Simulation summary

| formula | symmetry | method | remark | calculated E<sub>onset</sub> − E<sub>g</sub> [eV] | photon energy hν at the 10 per micron onset of direct absorption [eV] | absorption coefficient at 589 nm from direct transitions [per μm] | ideal solar cell efficiency η (thickness L = 0.5 μm, direct absorption) [%] |
|---|---|---|---|---|---|---|---|
| Tl5I4Br | Immm | r²SCAN+rVV10 shifted to the HSE06 gap | - | 0.09 | 3.50 | 0.00 | 8.9 |
| CsLiFeS<sub>2</sub> | #67 | r²SCAN shifted to the HSE06 gap | - | 0.23 | 2.49 | 0.00 | 14.9 |
| RbAg<sub>2</sub>Cd<sub>2</sub>Cl<sub>7</sub> | #139 | r²SCAN+rVV10 shifted to the HSE06 gap | - | 2.12 | 5.10 | 0.00 | 0.0 |
| sodium germanide | #15 | r²SCAN shifted to the HSE06 gap | - | 0.28 | 1.87 | 21 | 25.5 |
| CrTi<sub>6</sub>O<sub>12</sub> | #2 | r²SCAN+U shifted to the HSE06 gap | - | 0.05 | 1.65 | 13 | 31.6 |
| Hg<sub>2</sub>C<sub>2</sub>S<sub>3</sub>I<sub>4</sub> | #14 | r²SCAN+rVV10 shifted to the HSE06 gap | - | 0.05 | 2.68 | 0.00 | 11.0 |
| Cs<sub>2</sub>Li<sub>4</sub>SbAs | #25 | r²SCAN+rVV10 shifted to the HSE06 gap | - | 0.69 | 2.40 | 2.5 | 16.9 |
| NiNpMoO<sub>6</sub> | #163 | r²SCAN+U shifted to the HSE06 gap | - | 0.30 | 1.87 | 8.7 | 21.8 |
| beta-silicon triboride | - | r²SCAN shifted to the HSE06 gap | - | 0.48 | 2.94 | 0.00 | 9.0 |
| NaPuH<sub>2</sub>Br<sub>8</sub> | #2 | r²SCAN+rVV10 shifted to the HSE06 gap | - | 0.22 | 2.15 | 7.4 | 24.9 |
| Y<sub>4</sub>Ni<sub>3</sub>MnO<sub>12</sub> | #2 | r²SCAN+U shifted to the HSE06 gap | - | 0.07 | 1.68 | 32 | 29.6 |
| C<sub>26</sub>H<sub>20</sub>N<sub>6</sub> | #2 | r²SCAN+rVV10 shifted to the HSE06 gap | - | 0.03 | 1.94 | 2.8 | 18.2 |
| CsAgBiCl<sub>6</sub> | #5 | r²SCAN+rVV10 shifted to the HSE06 gap | - | 0.06 | 2.67 | 0.56 | 16.6 |
| TmY<sub>2</sub>N<sub>3</sub> | #164 | r²SCAN shifted to the HSE06 gap | 4f levels left out | 0.50 | 1.67 | 18 | 18.8 |
| La<sub>2</sub>CuGaSe<sub>5</sub> | #36 | r²SCAN+rVV10 shifted to the HSE06 gap | - | 0.30 | 2.59 | 4.1 | 26.4 |
| Rb<sub>4</sub>Pb<sub>9</sub> | #11 | r²SCAN shifted to the HSE06 gap | - | 0.18 | 1.22 | 48 | 17.3 |
| TbCuSnS3 | P21/m | r²SCAN shifted to the HSE06 gap | 4f levels left out | 0.43 | 3.15 | 0.00 | 11.2 |
| Hg2GeS4 | I-42m | r²SCAN+rVV10 shifted to the HSE06 gap | - | 0.03 | 3.06 | 0.95 | 19.7 |
| Ti2I5Br | Amm2 | r²SCAN+U+rVV10 shifted to the HSE06 gap | - | 0.21 | 2.75 | 0.018 | 15.3 |
| ordered Mg<sub>0.5</sub>Cd<sub>0.5</sub>Te | #6 | r²SCAN+rVV10 shifted to the HSE06 gap | - | 0.10 | 3.19 | 0.00 | 17.7 |
| Bi<sub>2</sub>Sn<sub>3</sub>S<sub>8</sub> | #12 | r²SCAN shifted to the HSE06 gap + spin-orbit coupling | - | 0.44 | 1.18 | 15 | 11.2 |
| K2Na4BiSb | P-6m2 | r²SCAN shifted to the HSE06 gap + spin-orbit coupling | - | 0.16 | 1.58 | 27 | 0.6 |
| Al<sub>2</sub>Te<sub>2</sub>Se | #44 | r²SCAN+rVV10 shifted to the HSE06 gap | - | 0.34 | 3.69 | 0.00 | 4.2 |
| Ba2CeS4 | Pbam | r²SCAN+rVV10 shifted to the HSE06 gap | - | 0.18 | 2.81 | 0.00 | 11.8 |